Simulation summary

| Compound | System | Method | Remark | Bond distance of the new H-S bond in the final state [Å] |
|---|---|---|---|---|
| clean C54-TiSi2(001) surface | reaction C4H9S* → C4H8 + SH* at a full inhibitor layer of butanethiol (bound by BuSH → C4H9S* + H*; 5.1 per nm²), 1.57 nm² supercell | r²SCAN+rVV10 | the slab has a lower form | 1.36 |